PBE+rVV10L predicts that SbNbS4 (space group P-6m2, no. 187) has a formation enthalpy of -0.49 eV atom⁻¹.
PET-OMat-S (machine-learned potential) predicts that ordered TiSi0.5Ge0.5 (space group C2/m, no. 12) has a formation enthalpy of -0.50 eV atom⁻¹.
rev-vdW-DF2 gives SrAl3Ga (space group I-4m2, no. 119) (remark: doubtful: it includes the strain energy of another functional's geometry) a formation enthalpy of -0.32 eV atom⁻¹.
GGA-PBE predicts that MgAg3 (space group I4/mmm, no. 139) (remark: doubtful: it includes the strain energy of another functional's geometry) has a formation enthalpy of -0.13 eV atom⁻¹.
GGA-PBEsol predicts that Cd4S2TeSe (space group I-42m, no. 121) has a formation enthalpy of -0.52 eV atom⁻¹.
PBE+D3(BJ) gives ordered Sb2Se1.5Te1.5 (space group C2/m, no. 12) a formation enthalpy of -0.19 eV atom⁻¹.
GGA-PBEsol predicts that Mg4SnSiO8 (space group F-43m, no. 216) has a formation enthalpy of -2.54 eV atom⁻¹.
PET-OMat-S (machine-learned potential) predicts that B82-Zr2Al has a formation enthalpy of -0.36 eV atom⁻¹.
GGA-PBE gives CdHgSSe (space group P3m1) a formation enthalpy of -0.41 eV atom⁻¹.
SevenNet-l3i5+D3(BJ) (machine-learned potential) gives BiSbSe3 (space group R3m) a formation enthalpy of -0.34 eV atom⁻¹.
PET-OMat-S (machine-learned potential) predicts that a sheet of 1T-CrTe2 (space group P-3m1, no. 164) (1 layer) (remark: doubtful: it includes the strain energy of another functional's geometry) has a formation enthalpy of -0.19 eV atom⁻¹.
RPBE predicts that Hf2TiSnO8 (space group Cm) has a formation enthalpy of -2.74 eV atom⁻¹.
revTPSS predicts that BiSb3Se6 (space group R3m, no. 160) (remark: doubtful: it includes the strain energy of another functional's geometry) has a formation enthalpy of -0.30 eV atom⁻¹.
LAK predicts that Na3BiO4 (space group P2/c, no. 13) (remark: doubtful: it includes the strain energy of another functional's geometry) has a formation enthalpy of -1.57 eV atom⁻¹. Measurements on it find a formation enthalpy of -288 kcal/mol (298 K).
r2SCAN+rVV10 predicts that HfTi3O8 (space group C222) (remark: doubtful: it includes the strain energy of another functional's geometry) has a formation enthalpy of -3.53 eV atom⁻¹.
GGA-PBEsol predicts that La4SeSO12 (space group C2) has a formation enthalpy of -2.64 eV atom⁻¹.